First-principles data

According to r2SCAN meta-GGA, Si5Ge3Sn2 [Cm] (-1.5% uniaxial strain along [001]) has a volume per atom of 23.1 Å³ per atom.